First-principles data

ωB97X-D3(BJ) predicts that gaseous SiS2⁺ (doublet, cation of: silicon disulfide) has a length of the shortest bond between central Si and ligand S of 1.894 Å, a max. central atom-ligand distance d(Si-S) of 1.984 Å and a S-Si-S bond angle of 180 degrees.